Simulation summary

formula & space group & system & functional & remark & result \\
\hline
the gas-phase reaction TeH(tBu) → TeH + tBu & - & - & PBE0-D3(BJ) & - & Te-C internuclear distance to the outgoing ligand in the undissociated reactant 2.189 Å; total bond order to the leaving ligand (Wiberg-Mayer analysis) 0.92; relaxed force constant of the bond that breaks 172 N/m; Bader fragment charge of the leaving ligand before dissociation -0.12 e; vertical bond dissociation energy, electronic energy only 252 kJ/mol \\
reaction SiN(CH3)2* + H* → HN(CH3)2* + Si* on Si/Ti-terminated C54-TiSi2(131) (axes a < b < c) & - & - & optB88-vdW//rev-vdW-DF2 & not checked against measurements & ΔE_rxn (species adsorbed separately) -0.17 eV \\
SiO2/GaN structure with polar interfaces & - & Ga atom (bonded to 4 N at 1.92 to 1.99 Å; 1.3 Å into the GaN from the interface at the N face (000-1) of GaN) in a stack & HSE06 & one small model of the interface & IAO partial charge on Ga in the ground state 0.86 e \\
Al(CH3)2F adsorbed on Al-terminated Al3Ti(110) & - & - & RPBE//rev-vdW-DF2 & the same calculation in rev-vdW-DF2 missed its lab check on binding energies; some starts fell apart, so it may be short-lived & harmonic free energy of adsorption at 10 Pa and 200 °C 0.76 eV; harmonic free energy of adsorption at 10 Pa and 300 °C 1.03 eV; harmonic free energy of adsorption at 10 Pa and 400 °C 1.30 eV \\
otherwise H-covered Si(110) & - & reaction Al(CH3)3(g) → Al(CH3)2* + CH3* (dissociative adsorption) at two bonded surface atoms (bare Si and bare Si), 1.25 nm² cell & RPBE//r²SCAN+rVV10 & not checked against measurements & adsorption energy before reaction (negative if bound) -0.03 eV; reaction energy ΔE, separated reactants → product -1.62 eV \\
WC (tungsten carbide) & P-6m2, No. 187 & WC prototype, [2-1-10] tensile loading, all other stresses zero & r²SCAN & - & E_strain at tensile strain ε = 15% 329.5 meV atom⁻¹; E_strain at tensile strain ε = 17.5% 423.1 meV atom⁻¹; E_strain at tensile strain ε = 20% 521.1 meV atom⁻¹; E_strain at tensile strain ε = 22.5% 621.5 meV atom⁻¹; E_strain at tensile strain ε = 25% 721.9 meV atom⁻¹; E_strain at tensile strain ε = 27.5% 820.2 meV atom⁻¹ \\
Pca2₁ Hf0.5Zr0.5O2 with 3.12% Mg on cation sites, compensated by vacancies on 1.56% of O sites & - & epitaxially strained to the (001) plane of the polar phase at +2% biaxial strain, in its own lowest-energy orientation, single Zr16Hf15MgO63 SQS & LDA & not checked against measurements & short lattice constant of the pseudocubic cell 4.932 Å; intermediate pseudocubic lattice constant 5.096 Å; longest pseudocubic lattice constant 5.292 Å \\
InP (indium(III) phosphide) & - & Nb_{In}, charge q = 0, 2S = 2, n_def = 1×10²⁰ cm⁻³ & PBEsol (partly with r²SCAN force constants) + T-matrix and Boltzmann transport & the same calculation in r2SCAN missed its lab check; leaves out scattering by the defect's spin or reorientation; from a small supercell, whose images affect the defect strongly & avg. phonon-defect relaxation rate 1/τ_def (f = 0.5 THz) 0.027 ns⁻¹; avg. phonon-defect relaxation rate 1/τ_def (f = 1 THz) 0.83 ns⁻¹; avg. phonon-defect relaxation rate 1/τ_def (f = 1.5 THz) 13 ns⁻¹; avg. phonon-defect relaxation rate 1/τ_def (f = 2 THz) 39 ns⁻¹; avg. phonon-defect relaxation rate 1/τ_def (f = 3 THz) 3.3 ns⁻¹ \\
bare molybdenum(110) & - & reaction Zr(NMe2)4 → Zr(NMe2)3* + NMe2* (Zr(NMe2)4 = tetrakis(dimethylamido)zirconium), in-plane cell area 1.12 nm² & r²SCAN+rVV10 & this method missed its lab check on barriers; a higher saddle may lie on the way; crowded by its periodic images & activation energy E_a referenced to the adsorbed state 0.45 eV \\
Ru_5 cluster on the clean TiN(100) surface & - & lowest-energy geometry found, no chemical reaction with the support & r²SCAN+rVV10 & this method missed its lab check & cluster binding energy per atom vs. separated adatoms on the surface (positive = bound) 1.17 eV; energy to remove one atom from the cluster as an isolated adatom 2.16 eV; excess energy per atom relative to the bulk metal 1.85 eV; average binding energy per atom of the supported cluster, free-atom reference (positive = bound) 4.82 eV; fragmentation energy, N → 3 + 2 atoms, both fragments adsorbed 2.55 eV \\
single Ti_Ru defect in the first atomic layer of Al/Ru-terminated RuAl(110) & - & - & BEEF-vdW on rescaled rev-vdW-DF2 geometries & the same calculation in rev-vdW-DF2 missed its lab check on pure metals & substitution energy E_sub (Ti on the Ru site, elemental solid reference states) -0.53 eV; seg. energy (ref. like site at depth 4.2 Å, negative favors this site) -0.52 eV \\
θ-tantalum mononitride & P-6m2, No. 187 & O_{N} & PBEsol & not checked against measurements & lowest eigenvalue of the elastic dipole tensor (positive for lattice expansion) -0.3 eV; median of the three elastic dipole tensor eigenvalues (positive when the crystal tends to expand) -0.3 eV; largest principal value of the elastic dipole tensor (positive for lattice expansion) 2.8 eV \\
amorphous InGaZnO4 & - & Ga atom (bonded to 4 O; 2.96 Å from the defect) at interstitial H (charge -1; as H on metal; nearest metals Zn at 1.6 Å, In at 1.9 Å, Zn at 2.6 Å, Ga at 3.0 Å and In at 3.3 Å) & r²SCAN & such values missed their lab check; a learned potential made the glass; usually not the lowest form at this charge & gallium-71 quadrupolar coupling C_Q 15.6 MHz; quadrupolar asymmetry parameter η_Q 0.48 \\
FNO on the bare copper (111) surface & - & coverage 1.14 per nm², reacted: split into F (on Cu) and NO (on Cu), 1 F-N bond opened & r²SCAN+rVV10 & - & shortest F-Cu bond length between adsorbate and surface 2.05 Å; shortest N-Cu bond length between adsorbate and surface 1.96 Å \\
silanol-terminated SiO2 (α-cristobalite, (101) face) with 4.9 single ≡Si–OH sites per nm² & - & surface O atom (bonded to H and Si, and to Al of the adsorbate; donating an H bond to O; 0.1 Å below the adsorbate-free surface's top heavy atom) beside intact adsorbed AlMeCl2, 0.61 nm⁻² coverage & r²SCAN+rVV10 & - & length of the O–H bond 0.99 Å; length of the O–Si bond 1.69 Å; oxygen–aluminum bond distance to the adsorbate 1.89 Å; length of the hydrogen bond donated to oxygen, measured between H and the acceptor 1.94 Å \\
wurtzite-structure GaN containing 4.17 at.% magnesium and 2.08 at.% niobium relative to total cations & - & σ = 0, Ga45Mg2NbN48 SQS (one configuration), lowest path found for P reversal of 48 f.u., no constraint on the path & HSE06 on r²SCAN+rVV10 geometries & - & calculated band gap (at the transition state) 3.06 eV \\
Si0.5Ge0.5(100)-2×1 with 1 ML of H (one on every dimer atom) & - & C atom (in C4H9O; bonded to 3 H and C) of reacted butanal (turned into C4H9O (with H from the slab, on Si)), 0.82 nm⁻² coverage & r²SCAN ΔSCF on r²SCAN+rVV10 geometries & one random arrangement of the alloy; other products may be lower & C 1s XPS binding energy referred to the vacuum level of the surface before adsorption and calibrated to a single measured peak 289.42 eV \\
the aqueous cleavage of the Si-O bond of Si(CH3)(OCH3)(CH2OC(O)(C(CH3)(=CH2)))-OCH3 by OH⁻ & - & 3 further explicit waters, etchant at 1 mol/L, associative path & LC-ωPBE-D3(BJ)/SMD//B3LYP-D4 & this method missed its lab check & ΔG of the reactant complex vs. separated reactants (25 °C) 36.1 kJ/mol; free energy of the Si–O bond-forming transition state TS1 relative to the isolated reactants at 25 °C 64.0 kJ/mol; Gibbs free energy of the intermediate (adduct) relative to the separated reactants at 25 °C 32.9 kJ/mol; ΔG of TS2 vs. separated reactants (Si–O cleavage, 25 °C) 54.6 kJ/mol; G(product complex) − G(separated reactants) at 25 °C -7.9 kJ/mol \\
amorphous WO3, OH coverage 4.1 nm⁻² (native WOx model) & - & reaction O-[C5H13O2Si]* + Ru(EtCp)2 → O-Ru(EtCp)* + [C5H13O2Si]EtCp (Ru(EtCp)2 = bis(ethylcyclopentadienyl)ruthenium) at a full inhibitor layer of trimethoxy(propyl)silane (bound by Si(nPr)(OMe)3 + H* → SiC5H13O2* + CH4O; 2.0 per nm²), supercell area 1.46 nm², p_gas = 10 Pa & transition-state theory on HSE06-D3(BJ)//r²SCAN+rVV10 & not checked against measurements; a structure isn't fully relaxed; from a constrained structure, not a true saddle; one patch of a glass that a learned potential made; the final products' energy is unknown; with estimated vibrations & log10(r_net / s⁻¹) per site at 150 °C, competing reactions neglected -63.6; log10(r_net / s⁻¹) per site at 250 °C, competing reactions neglected -51.7; log10(r_net / s⁻¹) per site at 350 °C, competing reactions neglected -43.6 \\
first intermediate in the aqueous cleavage of the Al-O bond of Al(OH)2(H2O)-OSi(OH)3 (a cluster model of a silicate of Al) by HF2⁻ with NH4⁺ & - & 3 further explicit waters, etchant at 1 mol/L, its parts already together, a path on which the metal first binds the new group; at this point: with the bond whole and a new group other than water on the metal & ωB97M-V/SMD//B3LYP-D4 & - & bond order (Wiberg) of the Al–O linkage to the departing fragment 0.57; IAO atomic charge at the Al centre 1.60 e; intrinsic atomic orbital (IAO) charge of the departing oxygen -1.06 e; Wiberg bond index of the newly formed Al–F bond 0.57 \\
Nd in place of Hf at the 180° domain wall on (010) in polar orthorhombic (Pca21) Hf0.5Zr0.5O2 & - & with the tetragonal pattern reversed and the polar layers in register, which is locally Pbca, cations ordered in planes that alternate along c, charge -1, defect at (0, 0, 0) of the non-polar parent's cell, one defect per 53 Å² of wall & r²SCAN+rVV10 & not checked against measurements; uncorrected for its images' field, which can attract the wall & trapping energy of the defect at the domain wall, positive if attractive 0.065 eV; absolute domain-to-domain energy difference of the defect 0.000 eV \\
tetragonal HfO2 in P42/nmc with Sn at 6.25% of the cation sites and uncompensated O vacancies at 1.56% of the O sites & - & zero stress, one Hf30Sn2O63 special quasirandom structure (SQS) & HSE06 on r²SCAN+rVV10 geometries & the same calculation in r2SCAN+rVV10 missed its lab check; the tetragonal cell is distorted, and is tetragonal only on average & energy relative to the polar orthorhombic Pca2_1 phase 43.4 meV per formula unit \\
bare ruthenium(0001) & - & reaction [C5H7O2]* + Ru(dmbd)(CO)3 → [C5H7O2]Ru(dmbd)(CO)2* + CO (Ru(dmbd)(CO)3 = tricarbonyl(2,3-dimethylbutadiene)ruthenium) at a full inhibitor layer of acetylacetone (enol) (bound by Hacac → C5H7O2* + ½ H2; 2.5 per nm²), less one molecule per cell,, supercell area 1.57 nm², p_gas = 10 Pa & transition-state theory on r²SCAN+rVV10 & not checked against measurements; from a constrained structure, not a true saddle; the products lie above the transition state; the top may be a constrained point on the way into the layer; with estimated vibrations & log10(ν / s⁻¹) of the reaction out of the adsorbed state at 250 °C 13.5; log10[k(250 °C)/s⁻¹] for the adsorbed precursor state reacting 7.5 \\
ZnEt2 adsorbed on fluorinated wurtzite ZnO(10-10), with 11.9 F per nm² & - & 0.50 intact molecules per nm² & r²SCAN+rVV10 & the surface is metastable, as it has a lower form; a bond of the surface opens & E_def(surface) 1.19 eV; adsorbate distortion energy 1.04 eV; interaction energy of the deformed adsorbate and surface -3.40 eV; adsorption energy contribution from nonlocal vdW correlation -0.35 eV \\
GaAs (gallium(III) arsenide) & - & Pd_{Ga}, BTE-RTA, T = 300 K, q = -1, n_def = 1e20 cm⁻³, carrier-phonon scattering not included & r²SCAN + T-matrix and Boltzmann transport & this method missed its lab check on dopants that give free carriers; the defect's scattering is probably a little low; rough, as its electronic state depends on the k-points; rough, as an atom is too loosely held to be harmonic; sensitive to a small gap between the defect's levels & upper cutoff frequency for 50% of the cumulative phonon thermal conductivity 2.1 THz; phonon mean free path Λ corresponding to a normalized cumulative thermal conductivity of 50% 69 nm \\
gaseous Sn(O)Me & - & name: methyloxotin & ωB97M-V without VV10//ωB97X-D3(BJ) & not checked against measurements & mean electronic polarisability at zero frequency 9.99 Å³ \\
a-Zn2SiO4 & - & reaction Si-O + HF → Si-F + H-O of one molecule with one Si-O bond, one scissile bond (1.6 Å, chosen for a low TS), attacked Si center bound to 4 O, leaving-group O to 1 Si and 1 Zn at 109° to the scissile bond & PBE0-D3(BJ) on r²SCAN+rVV10 geometries & a learned potential made the glass; a higher saddle may lie on the way & calculated transition-state band gap at Γ 4.88 eV \\
adsorbed NH2 on β-Si3N4(0001) with surface densities of 6.0 nm⁻² OH and 6.0 nm⁻² NH & - & 0.67 intact molecules per nm² & HSE06-D3//r²SCAN+rVV10 & not checked against measurements; the surface is metastable, as it has a lower form & electronic adsorption energy ΔE_ads, exothermic negative -0.53 eV \\
extra Co atom in organosilicate glass (SiCOH) with one methyl group to each Si & - & charge q = +1, E_F − E_VBM = E_g/2, mean of the per-cell minimum-energy sites & r²SCAN+rVV10 on r²SCAN geometries & not checked against measurements; the glass is a bond-switching model & solution energy with bulk cobalt as the reference state 2.82 eV; formation energy with μ_Co set to the energy of an isolated Co atom -2.07 eV \\
unsupported (10-10) slab of corundum-type α-Al2O3 (space group R-3c) containing 4 cation layers & - & bare slab, Miller indices for a 4.8 × 4.8 × 13.0 Å cell & one-shot HSE06 on r²SCAN+rVV10 orbitals and geometries & not checked against measurements; the film left that phase as it relaxed, and what it became depends on the search; the k-mesh can miss a band edge & ionization energy averaged over both surfaces 8.07 eV; mean electron affinity of the two faces 2.84 eV; calculated band gap (counting any surface states) 5.24 eV \\
the gas-phase dissociation Ir(MeCp)2⁺ → Ir(MeCp) + MeCp⁺ & - & - & ωB97M-V//ωB97X-D3(BJ) & not checked against measurements; a ground state's spin is unsure & dissociation energy at 0 K 8.80 eV \\
AlN & P63mc & In on Al's site at the threading screw (c-type) dislocation, Burgers vector [0001], line along [0001], lowest core structure found, one defect per 10.0 Å of line & r²SCAN & - & nearest-neighbor distance of In in bulk, q = 0 2.09 Å; net charge on the indium atom from Löwdin population analysis, for the bulk defect with total charge 0 0.98 e; relaxation volume Ω_rel in the bulk for charge state 0 8.9 Å³ \\